MgY2GeS6 (P-6m2), P = 8 GPa by LDA → density of states within about 0.2 eV of the Fermi level 0.264 states/eV per atom